[DD-PBE0] F-doped amorphous In-Ga-O (one F_O, In:Ga = 1:5) (remark: a learned potential made the glass; not checked against measurements): width (standard deviation) of the distribution over sites of V_O filling energies (from half a molecule of F2, charge going from +2 to +1, EF = E_CBM) = 0.78 eV
[DFT (r2SCAN)] Cl on O's site in amorphous In-Ga-Zn oxide (In:Ga:Zn = 5:1:3) (remark: a learned potential made the glass; not checked against measurements; the sites that gave a value needn't be typical): width (standard deviation) of the distribution over sites of V_O filling energies (from half a molecule of Cl2, charge going from 0 to +1, EF = E_CBM) = 0.66 eV, width (standard deviation) of the distribution over sites of V_O filling energies (from half a molecule of Cl2, charge going from +2 to +1, EF = E_CBM) = 0.91 eV
[hybrid DFT (HSE06)] Cl on O's site in amorphous In-Zn oxide (In:Zn = 2:1) (remark: a learned potential made the glass; not checked against measurements): width (standard deviation) of the distribution over sites of V_O filling energies (from half a molecule of Cl2, charge going from +2 to +1, EF = E_CBM) = 1.12 eV